Calculated properties

At the PBEsol on rescaled r2SCAN geometries level, brittle cleavage parallel to the (001) crystallographic plane of NiSi (Pnma) (MnP-type structure, axes b < a < c, cut between atomic planes 0.93 Å apart, with Si outermost on both sides, reconstructed in a cell of 5.11 × 6.69 Å) (remark: not checked against measurements) shows a Griffith work of fracture after relaxation (both fracture surfaces together, lowest-energy structure identified by r2SCAN) of 4.07 J/m2.
According to r²SCAN, cleavage through a sheet of Sn on Au sites in the (111) plane of Au (Fm-3m) (3.39 Sn per nm² or 1 per 4 primitive cells of the plane, neutral cell, cut between atomic planes 2.38 Å apart) (remark: not checked against measurements) has a Griffith work of fracture after relaxation (both fracture surfaces together) of 1.373 J/m2.
At the PBEsol level, brittle cleavage along a (0001) sheet of Si solutes occupying Co lattice sites in Co (P6₃/mmc) (Γ_Si = 4.78 nm⁻² (1 per 4 primitive 2D cells), cell charge q = 0, cleaved between atomic planes spaced by 1.98 Å) (remark: not checked against measurements) shows a Griffith work of fracture after relaxation (both fracture surfaces together) of 4.69 J/m2.
At the PBEsol on rescaled r2SCAN geometries level, cleavage on the (0001) plane of Al2O3 (R-3c) (corundum-type structure, cut between atomic planes 0.48 Å apart, with Al outermost on both sides) (remark: not checked against measurements) shows an ideal work of separation to form two surfaces relaxed with (1×1) periodicity of 3.58 J/m2, an unrelaxed cleavage energy (total for both faces) of 7.54 J/m2 and an ideal cleavage strength (rigid separation, estimated at the opening where the r2SCAN stress peaks) of 51.2 GPa.
According to r2SCAN+rVV10 on r2SCAN geometries, cleavage on the (100) plane of TiSi2 (Fddd) (C54 structure, axes b < a < c, cut between atomic planes 0.62 Å apart, with Si outermost on both sides) (remark: not checked against measurements; r2SCAN probably overstates the clean faces' magnetism) has an ideal work of separation to form two surfaces relaxed with (1×1) periodicity of 4.32 J/m2, an unrelaxed cleavage energy (total for both faces) of 4.63 J/m2 and an ideal cleavage strength (rigid separation, estimated at the opening where the r2SCAN stress peaks) of 27.2 GPa.
According to r²SCAN, brittle cleavage parallel to the (210) crystallographic plane of Si (Fd-3m) (bulk interplanar distance at the cut d = 0.61 Å) (remark: not checked against measurements) has an ideal work of separation to form two surfaces relaxed with (1×1) periodicity of 3.41 J/m2, an unrelaxed cleavage energy (total for both faces) of 4.50 J/m2, a theoretical cohesive strength for rigid-block separation of 30.6 GPa, a separation δ at maximum traction of 0.8 Å and an ideal work of separation per severed bond (no relaxation) of 2.32 eV.
According to RPBE on rescaled r2SCAN geometries, brittle cleavage along a (110) sheet of S solutes occupying Mo lattice sites in Mo (Im-3m) (Γ_S = 3.56 nm⁻² (1 per 4 primitive 2D cells), cell charge q = 0, cleaved between atomic planes spaced by 2.23 Å) (remark: not checked against measurements) has a Griffith work of fracture after relaxation (both fracture surfaces together) of 3.73 J/m2.
According to HSE06 on r2SCAN geometries, brittle cleavage parallel to the (101) crystallographic plane of MgF₂ (P4₂/mnm) (tetragonal rutile structure, split between adjacent fluorine planes spaced 1.00 Å apart) (remark: not checked against measurements) has an ideal work of separation to form two surfaces relaxed with (1×1) periodicity of 1.551 J/m2.